First-principles data

r2SCAN predicts that the (110) surface of ScRu3C (Pm-3m) (ending in half a plane of Ru over ScRuC) has a surface energy of 2.67 J/m².